Calculated properties

Na₃Sr₂SbO₆ (space group C2/m) / PBE0 / formation energy -2.05 eV per atom
O1-LiTiS₂ / r2SCAN+rVV10 / formation energy -1.65 eV per atom
Ca₂RuGe₂ (space group C2/m) / r2SCAN meta-GGA / formation energy -0.63 eV per atom
Ti₃Mo₁₃ (space group Amm2) / r2SCAN+rVV10 / formation energy -0.10 eV per atom